{"formula": "BN (boron nitride)", "sg": "P6₃mc", "case": "temperature: 300, grain: 2", "xc": "HSE06", "average lattice thermal conductivity without isotope scattering at 300 K from the Boltzmann transport equation using HSE06 [W/(m K)]": 83.12, "HSE06-BTE ratio of four-phonon to total scattering for heat-conducting modes at T = 300 K [%]": 10.2, "Λ_50 at 300 K (phonon BTE, HSE06) [nm]": 297.3}
{"formula": "Y5Bi2O6F9", "sg": "C2", "case": "temperature: 300", "xc": "HSE06", "average lattice thermal conductivity without isotope scattering at 300 K from the Boltzmann transport equation using HSE06 [W/(m K)]": 1.45, "HSE06-BTE ratio of four-phonon to total scattering for heat-conducting modes at T = 300 K [%]": 10.1, "Λ_50 at 300 K (phonon BTE, HSE06) [nm]": 7.4}